[HSE06-D3(BJ)//r2SCAN+rVV10] H-passivated 4H-SiC(0001) surface with bilayer steps, reaction SiH3(g) + H* → SiH4(g) (abstraction by a radical) at a surface C atom at a step's edge, surface cell area 2.62 nm² (remark: not checked against measurements): adsorption energy before reaction (negative if bound) = -0.34 eV, reaction energy (from the separated reactants to the separated products) = 0.50 eV, reaction energy (from the separated reactants to the adsorbed products, before desorption) = 0.19 eV, desorption energy of the gaseous product = 0.31 eV
[r2SCAN+rVV10] α-cristobalite SiO2(101) with 4.9 Q3 silanols (single Si-OH) per nm², reaction O-SiMe3* + InMe3 → O-InMe2* + SiMe4 (inhibitor's displacement; following O-H* + SiMe3(NMe2) → O-SiMe3* + HNMe2; the grafted Si is bonded to one O of the surface), surface cell area 1.63 nm² (remark: not checked against measurements): adsorption energy before reaction (negative if bound) = -0.95 eV, reaction energy (from the separated reactants to the separated products) = -0.30 eV, reaction energy (from the separated reactants to the adsorbed products, before desorption) = -0.79 eV, desorption energy of the gaseous product = 0.48 eV
[HSE06-D3(BJ)//r2SCAN+rVV10 with a ωB97M-V cluster correction] Cl-terminated Si(001)-(2×1) except at the reaction site, reaction B2H6(g) → BH3* + BH3(g) (dissociative adsorption) at the two atoms of one dimer (bare Si and bare Si), surface cell area 2.36 nm² (remark: not checked against measurements): adsorption energy before reaction (negative if bound) = -0.50 eV, reaction energy (from the separated reactants to the separated products) = -0.20 eV
[rev-vdW-DF2//r2SCAN+rVV10] LiF(100), ligand transfer F* + AlCl(CH3)2 → CH3* + AlFCl(CH3), which hands CH3 to a top Li atom (originally bonded to 5 F), surface unit cell of 1.18 nm² (remark: not checked against measurements): adsorption energy before reaction (negative if bound) = -1.19 eV, reaction energy (from the separated reactants to the separated products) = 1.64 eV, reaction energy (from the separated reactants to the adsorbed products, before desorption) = 0.29 eV, desorption energy of the gaseous product = 1.35 eV
[RPBE//r2SCAN+rVV10] clean Si(001)-2×1, reaction SiH4(g) → SiH3* + H* (dissociative adsorption; SiH3 goes to the Sb atom and H to the Si atom) at the two atoms of one dimer (bare Si and bare Sb), 2.36 nm² cell (remark: not checked against measurements): adsorption energy before reaction (negative if bound) = 0.17 eV, reaction energy (from the separated reactants to the product, at the best site found) = -0.31 eV
[ωB97M-V//r2SCAN+rVV10] clean (001) surface of GaAs in the β2(2×4) structure, reaction Al(CH3)3(g) → Al(CH3)2* + CH3* (dissociative adsorption; Al(CH3)2 goes to the As atom and CH3 to the Ga atom) at a threefold atom at the trench's edge and the dimer atom that it bears (bare Ga and bare As), surface cell area 2.55 nm² (remark: not checked against measurements): adsorption energy before reaction (negative if bound) = -1.21 eV, reaction energy (from the separated reactants to the product) = -1.29 eV
[RPBE//r2SCAN+rVV10] hydroxylated monoclinic ZrO2(001), with 7.5 bridging OH per nm², etch step *Zr + *OH + HF(g) → *Zr-F + H2O(g) (HF turning OH into H2O), 1.07 nm² cell (remark: not checked against measurements): adsorption energy before reaction (negative if bound) = -0.16 eV, reaction energy (from the separated reactants to the separated products) = -0.47 eV, reaction energy (from the separated reactants to the adsorbed products, before desorption) = -0.40 eV
[HSE06-D3(BJ)//r2SCAN+rVV10] 2×2 Ga adatom structure of clean GaN(0001), reaction H2(g) → H* + H* (dissociative adsorption; H goes to the Ga adatom and H to the Ga rest atom) at an adatom and the nearest rest atom (bare Ga and bare Ga), surface cell area 1.05 nm² (remark: not checked against measurements): adsorption energy before reaction (negative if bound) = -0.24 eV, reaction energy (from the separated reactants to the product) = -1.31 eV
[ωB97M-V//r2SCAN+rVV10] H-covered Ge(111), reaction Si3H8(g) + H* → SiH3* + Si2H6(g) (exchange with a surface group; the two bonds swap partners) at a surface Ge atom, 1.25 nm² cell (remark: not checked against measurements): adsorption energy before reaction (negative if bound) = -0.40 eV, reaction energy (from the separated reactants to the separated products) = -0.40 eV, reaction energy (from the separated reactants to the adsorbed products, before desorption) = -0.70 eV, desorption energy of the gaseous product = 0.30 eV
[RPBE//r2SCAN+rVV10] MgCl2(10-14), ligand transfer Cl* + Hacac → acac* + HCl, which hands acac to a top Mg atom (originally bonded to 5 Cl), surface unit cell of 1.56 nm² (remark: not checked against measurements): adsorption energy before reaction (negative if bound) = -0.31 eV, reaction energy (from the separated reactants to the separated products) = 0.35 eV, reaction energy (from the separated reactants to the adsorbed products, before desorption) = 0.67 eV
[ωB97M-V//r2SCAN+rVV10] hydroxylated m-HfO2(-111), OH_t = 2.3 nm⁻² and OH_br = 2.3 nm⁻² (t = terminal, br = bridging), reaction O-H* + Si2Cl6 → O-Si(SiCl3)Cl2* + HCl (first ligand exchange; SiCl3 = trichlorosilyl), surface cell area 1.31 nm² (remark: not checked against measurements): adsorption energy before reaction (negative if bound) = -1.72 eV, reaction energy (from the separated reactants to the separated products) = -1.63 eV, reaction energy (from the separated reactants to the adsorbed products, before desorption) = -2.25 eV, desorption energy of the gaseous product = 0.62 eV
[RPBE//r2SCAN+rVV10] clean InP(111)A-2×2, reaction Zn(C2H5)2(g) → ZnC2H5* + C2H5* (dissociative adsorption; ZnC2H5 goes to the P atom and C2H5 to the In atom) at two bonded surface atoms (bare In and bare P), 1.80 nm² cell (remark: not checked against measurements): adsorption energy before reaction (negative if bound) = 0.39 eV, reaction energy (from the separated reactants to the product) = -0.81 eV
[ωB97M-V//r2SCAN+rVV10] H-terminated Si(001)-(2×1) except at the reaction site, reaction GeH4(g) → GeH3* + H* (dissociative adsorption; GeH3 goes to the Ge atom and H to the Si atom) at the two atoms of one dimer (bare Si and bare Ge), surface cell area 2.36 nm² (remark: not checked against measurements): adsorption energy before reaction (negative if bound) = -0.44 eV, reaction energy (from the separated reactants to the product) = -2.38 eV
[RPBE//r2SCAN+rVV10] clean Si0.25Ge0.75(001)-(2×1), reaction GeH4(g) → GeH3* + H* (dissociative adsorption) at the two atoms of one dimer (bare Si and bare Si), surface cell area 2.51 nm² (remark: not checked against measurements; one random arrangement of the alloy): adsorption energy before reaction (negative if bound) = 0.03 eV, reaction energy (from the separated reactants to the product) = -1.71 eV
[rev-vdW-DF2//r2SCAN+rVV10] adsorbate-free ZrN(100), etch step *NH + HBr(g) → Br (on 1 Zr) + *NH-H (HBr splitting its H-Br bond; once the site has reacted with 1 HBr), surface unit cell of 1.36 nm² (remark: not checked against measurements): adsorption energy before reaction (negative if bound) = -0.73 eV, reaction energy (from the separated reactants to the product) = -1.96 eV
[HSE06-D3(BJ)//r2SCAN+rVV10] bare α-Al2O3(0001), reaction MoF6 → MoF5* + F* (dissociative adsorption), 1.37 nm² cell (remark: not checked against measurements; the path was followed in a higher electronic state; the surface has already gained unpaired spins): adsorption energy before reaction (negative if bound) = -1.42 eV
[HSE06-D3(BJ)//r2SCAN+rVV10] β-phase Si3N4(0001) at coverages of 6.0 NH2 nm⁻² and 6.0 NH nm⁻², reaction N-SiH2I* + NH2 → N-SiHI* + NH3 (hydrogen abstraction by a radical; following N-H* + SiH2I2 → N-SiH2I* + HI; the grafted Si is bonded to one NH of the surface), 1.50 nm² surface cell (remark: not checked against measurements; no other adsorption site was searched): adsorption energy before reaction (negative if bound) = -0.24 eV
[rev-vdW-DF2//r2SCAN+rVV10] bare Cu(100), etch step CHF3(g) → CHF2 (on 1 Cu) + F (on 3 Cu) (CHF3 breaking its C-F bond), 1.01 nm² cell (remark: not checked against measurements): adsorption energy before reaction (negative if bound) = -0.13 eV, reaction energy (from the separated reactants to the product) = 0.17 eV